When C49 TiSi2 (space group Cmcm) (+2% biaxial strain in the (100) plane, other dimensions held) is calculated with r²SCAN (remark: without LO-TO splitting), the ω_max(Γ) is 450 1/cm.

When ordered Hf0.5Zr0.25Ti0.25N (space group P4mm) is calculated with HSE06, the enthalpy of formation is -1.77 eV per atom.